{"formula": "Ca2ScTaO6", "sg": "P21/c", "xc": "GGA-PBE", "E_form [eV per atom]": -3.20}
{"formula": "In2Sr", "sg": "P63/mmc", "xc": "r²SCAN", "E_form [eV per atom]": -0.62}
{"formula": "Mn2KO4", "sg": "P21/m", "xc": "r²SCAN", "calculated smallest direct band-gap energy E_g,dir [eV]": 0.90}
{"formula": "YI3", "sg": "R-3", "xc": "HSE", "calculated energy gap [eV]": 3.67}
{"formula": "Li2SiO3", "sg": "Cc", "xc": "r2SCAN0", "calculated smallest direct band-gap energy E_g,dir [eV]": 8.59, "mass density [g cm⁻³]": 2.59, "formation energy with respect to competing phases [meV per atom]": 40, "observed": "Li2SiO3 (Cmc21): density = 2.52 g/cm³ (298 K)"}
{"formula": "CoNb4P", "sg": "P4/mcc", "xc": "r²SCAN", "bulk elastic modulus [GPa]": 204}
{"formula": "VNiF8", "sg": "P2/c", "xc": "r2SCAN+U", "E_form [eV per atom]": -2.38}
{"formula": "CsInO2", "sg": "P4/nmm", "xc": "r2SCAN+rVV10", "magnetization M [μB/atom]": 0.00}